First-principles data

Calculations on Nb3Sn(100) [Pm-3n] on Bi2MoO6(100) [Pca21] with r2SCAN+rVV10 with HSE06 band edges (remark: this method failed a lab check: a barrier's change between two metals on one substrate) yield an Ec − EF at the interface of 0.25 eV and an EF − Ev at the interface of 2.79 eV.

With r2SCAN with hybrid band edges, we obtain for Sc0.7Hf0.3ON0.43 on 4H-SiC (remark: a learned potential made the glass; this method failed a lab check: barrier for electrons) a conduction band offset of Sc0.7Hf0.3ON0.43 with respect to 4H-SiC of 0.116 eV.

With r2SCAN+rVV10 with HSE06 band edges, we obtain for P63/mmc Ru(0001) on R-3c RhF3(01-12) (remark: this method failed a lab check: a barrier's change between two metals on one substrate) an Ec − EF at the interface of 1.67 eV and an EF − Ev at the interface of 1.53 eV.

Calculations on Yb on SiGe(110) with r2SCAN with HSE06 band edges yield an Ec − EF at the interface of 0.69 eV and an EF − Ev at the interface of 0.35 eV.

Calculations on the NiSb/AlP(001) interface with r2SCAN with HSE06 band edges (remark: this method failed a lab check: a barrier's change between two contacts on one III–V crystal; this method failed a lab check: a barrier's change between two nitrides or other such compounds on Si or Ge) yield an Ec − EF at the interface of 0.84 eV and an EF − Ev at the interface of 1.42 eV.

Calculations on Hf2Ga on ZnO(10-10) with r2SCAN with HSE06 band edges (remark: this method failed its lab check) yield an Ec − EF at the interface of -0.17 eV and an EF − Ev at the interface of 2.67 eV.

Calculations on the HfGa2/ZnO(0001) interface with r2SCAN with HSE06 band edges (remark: this method failed its lab check) yield an Ec − EF at the interface of -1.27 eV and an EF − Ev at the interface of 3.77 eV.

With r2SCAN with HSE06 band edges, we obtain for the Be/Ge(110) interface an Ec − EF at the interface of 0.34 eV and an EF − Ev at the interface of 0.32 eV.

Calculations on the NbGa3/BAs(001) interface with r2SCAN with HSE06 band edges (remark: this method failed its lab check) yield an Ec − EF at the interface of 1.19 eV and an EF − Ev at the interface of 0.57 eV.

With r2SCAN+rVV10 with HSE06 band edges, we obtain for Ru(10-11) [P63/mmc] on 4H SiC(11-20) (remark: this method failed a lab check: a barrier's change between two metals on one substrate) an Ec − EF at the interface of 1.39 eV and an EF − Ev at the interface of 1.75 eV.

With r2SCAN+rVV10 with HSE06 band edges, we obtain for Mo3Ge(110) [Pm-3n] on AgAlTe2(110) [I-42d] (remark: this method failed a lab check: a barrier's change between two metals on one substrate) an Ec − EF at the interface of 0.89 eV and an EF − Ev at the interface of 1.07 eV.

Calculations on NbSi2 on Ge(110) with r2SCAN with HSE06 band edges yield an Ec − EF at the interface of 0.70 eV and an EF − Ev at the interface of -0.05 eV.